DFT results

When Mn in an interstitial position in beta-Si<sub>3</sub>N<sub>4</sub> is calculated with r2SCAN with HSE06 band edges (remark: a lower state may be missing), the upper limit of the stable charge-state range is 2 e.